Calculated properties

HSE06 gives gallium-site lithium (Li_Ga) in wurtzite gallium nitride (#186) (charge-state-specific ground-state geometry) (remark: not checked against measurements) a transition level above valence band (-1/-2) of 1.18 eV, a pressure coefficient of the transition level's height above the valence band (-1/-2) of -5 meV/GPa and a pressure coefficient of the transition level's depth below the conduction band (-1/-2) of 43 meV/GPa.

HSE06 gives wurtzite AlN with Er on 8.33% of the cation sites (stress-free, one quasi-random Al44Er4N48 cell) (remark: this method missed its lab check; 4f levels left out) a calculated band gap (counting any defect levels) of 5.02 eV.

ωB97M-V//PBE0-D3(BJ) predicts that gaseous ReBr3 has an energy of the triplet relative to the quintet of 33.8 kJ/mol and an energy of the broken-symmetry singlet relative to the quintet of 66.7 kJ/mol.

rev-vdW-DF2 gives the reaction C2H2* → 2 CH* on Rh(111) precovered with 3.0 CHC per nm² (1.01 nm² cell) (remark: not checked against measurements) a reaction energy (each species adsorbed separately) of -0.32 eV.

optB88-vdW//rev-vdW-DF2 predicts that the reaction Ti(N(CH3)2)3(Cp)* → Ti(N(CH3)2)2(Cp)* + N(CH3)2* on Al-terminated Al3Ti(110) (remark: this method puts whole depositions too far uphill) has a reaction energy (each species adsorbed separately) of -1.45 eV.

ωB97X-D3(BJ) gives gaseous Te(NHMe)2 (name: bis(methylamido)tellurium) a zero-point energy of 2.962 eV.

r2SCAN gives Si on N's site next to a vacancy of N in β-Si3N4 (P63/m) (on the N site with 3 Si neighbours at a mean 1.74 Å and the N site with 3 Si neighbours at a mean 1.74 Å, net spin 1 μB at charge -1 and 0 μB at charge -2) (remark: one charge is never the lowest (negative U); this method missed its lab check) a transition level above valence band (-1/-2) of 3.05 eV and a transition level below conduction band (-1/-2) of 1.94 eV.

r²SCAN + Landauer transport predicts that Al at the Σ5 (310)[001] symmetric tilt boundary in body-centred cubic Mo (on Mo sites, solute coverage 1.27 atoms/nm²) (remark: this method missed its lab check on pure metals' clean boundaries; may not be converged) has a specific resistance added to the clean boundary's of 0.149 fΩ m², a specific resistance of 0.817 fΩ m², a mean electron reflection probability of 50.0 % and a Landauer conductance per area of 0.6128 ×10¹⁵ S/m².

r2SCAN gives a Zn atom (neighbours O at 1.91, 1.96, 1.96 and 2.19 Å; nearest metal Ga at 2.69 Å; 2.92 Å from the defect) at an O vacancy (charge +1; the missing O was bonded to 1 In, 1 Ga and 2 Zn; nearest metals Zn at 2.1 Å, Ga at 2.2 Å, In at 2.4 Å, Zn at 2.9 Å and Zn at 2.9 Å) in underdense amorphous InGaZnO₄ of density 4.75 g/cm³ (remark: not checked against measurements; a learned potential made the glass; the isotropic part lacks core polarization; this form is never the stable one in HSE06) an isotropic ⁶⁷Zn hyperfine coupling of 19.4 MHz, a principal ⁶⁷Zn hyperfine value (smallest in size) of 18.0 MHz, a principal ⁶⁷Zn hyperfine value (middle in size) of 18.8 MHz and a principal ⁶⁷Zn hyperfine value (largest in size) of 21.2 MHz.

ωB97M-V//ωB97X-D3(BJ) predicts that gaseous TaO(OH) (name: hydroxooxotantalum) has a Ta 5d share of the extra electron's orbital in the relaxed anion of 75 %, a Ta 6s share of the extra electron's orbital in the relaxed anion of 11 %, a O 2p share of the extra electron's orbital in the relaxed anion of 5 %, a share of the extra electron's orbital in the relaxed anion that lies outside the free atoms' occupied shells of 8 % and a root-mean-square radius of the extra electron's orbital in the relaxed anion of 1.5 Å.

ωB97M-V/SMD//B3LYP-D4 predicts that the aqueous reaction of HF plus H₃O⁺ with B(OH)F-OSi(OH)₃ (a cluster representing borosilicate glass) that breaks the B-O bond (explicit solvation by 3 extra waters, 1 molar etchant in preassociated form, associative channel) (remark: this method missed its lab check; no saddle was found, so a constrained structure stands in for it) has a Gibbs energy of the third transition state relative to the separated reactants (B-O breaks, 25 °C) of 30.6 kJ/mol.

ωB97M-V/SMD//B3LYP-D4 with no outer waters predicts that [Ta(O₂)₂(OH)₃]²⁻(aq) (distorted pentagonal bipyramidal, singlet, ligand bound by 4 O; ligand, in any protonation state: peroxide) has a lowest Wiberg bond order from Ta to the ligand's O of 0.58, a highest Wiberg bond order from Ta to the ligand's O of 0.67, a lowest Wiberg bond order from Ta to hydroxide of 0.60 and a highest Wiberg bond order from Ta to hydroxide of 0.73.

r2SCAN gives MnP-type molybdenum monoarsenide (crystal structure from r2SCAN, cell edges b, a, c in order of increasing length) a mean Fermi velocity of 3.62 ×10⁵ m/s.

CCSD(T)//ωB97X-D3(BJ) gives the gas-phase dissociative ionization e⁻ + HfCl2(OMe) → HfCl2 + OCH3⁺ (rearranged) + 2 e⁻ (remark: not checked against measurements; spin-contaminated) a thermochemical threshold energy at 0 K of 12.42 eV.

ωB97M-V/C-PCM//B3LYP-D4 gives the aqueous cleavage of the Si-O bond of Si(OH)3-OAs(OH)2 (a cluster model of arsenic-doped oxide) by HF with H3O⁺ (explicit solvation by 3 extra waters, 1 molar etchant in preassociated form, associative channel) (remark: this method missed its lab check; in ωB97M-V/SMD it lies below a neighboring minimum, so is no barrier from that side) a Gibbs energy of the third transition state relative to the separated reactants (H transfer, 25 °C) of 34.0 kJ/mol.

transition-state theory on HSE06-D3(BJ)//r²SCAN+rVV10 predicts that the etch step (*O)2HfF2 + H2O(g) → (*O)HfF2(OH) + *OH (H2O breaking the Hf-O back bond; once the site has reacted with 1 HF; Hf in place of the reacting Si atom; the site also has a dative bond to *OH) on (101)-oriented α-cristobalite SiO₂ with 4.9 single surface silanol groups per square nanometer (1.63 nm² supercell) (remark: r2SCAN+rVV10 missed its lab check on barriers) has a log10 of the rate of crossing the barrier in s⁻¹ (from the gas at 1 Torr, per free site, 250 °C) of 0.8, a log10 of the rate of crossing the barrier in s⁻¹ (from the gas at 1 Torr, per free site, 600 °C) of 1.4, a log10 of the rate constant of crossing the barrier in s⁻¹ (from the adsorbed state, 25 °C) of -3.4, a log10 of the rate constant of crossing the barrier in s⁻¹ (from the adsorbed state, 250 °C) of 3.3 and a log10 of the rate constant of crossing the barrier in s⁻¹ (from the adsorbed state, 600 °C) of 6.9.